Simulation summary

According to ωB97M-V/SMD//B3LYP-D4 with no outer waters, the aqueous species Sc(C5H7O2)(OH)(H2O)3⁺ (octahedral, singlet, ligand bound by 2 carbonyl O; ligand, in any protonation state: acetylacetonate) has an intrinsic atomic orbital (IAO) charge of the Sc atom of 1.38 e, an intrinsic atomic orbital charge on the acetylacetonate ligand of -0.41 e, a mean IAO charge of the aqua ligands of 0.17 e, a net IAO charge on coordinated hydroxide of -0.49 e and a partial charge on the most positive H atom from intrinsic atomic orbital analysis of 0.441 e. According to r2SCAN, P on N's site next to interstitial Ga in wurtzite GaN [P63mc] (net spin 0 μB at charge +3 and 1 μB at charge +2, in a metastable form at charge +2) (remark: one charge is never the lowest (negative U); such barriers missed their lab check, and real ones can be far lower) has a classical h⁺ capture barrier (CCD curve crossing, q_initial = +2) of 0.37 eV. At the LAK on r²SCAN geometries level, an O atom (bonded to 3 Ga at 1.81 to 1.93 Å) in amorphous ternary oxide containing indium and gallium in a mole ratio of 1 to 5 (non-defective cell, melt-quench realization 5) (remark: such values missed their lab check; a learned potential made the glass) shows a ¹⁷O C_Q of 3.62 MHz. According to ωB97X-D3(BJ), the reactant complex of the gas-phase reaction Hf(MeCp)2(CH3)2 + Si(OH)(CH3)(OSiH3)2 → Hf(OSi(CH3)(OSiH3)2)(MeCp)(CH3)2 + MeCpH (singlet; second reactant: a molecular model of a silanol beside a methyl; surface modeled: a low-k organosilicate; MeCpH: 1-methylcyclopentadiene) has a hydrogen–carbon distance for the bond that the reaction forms of 3.15 Å and a H–C Mayer BO (bond made in the reaction) of 0.00.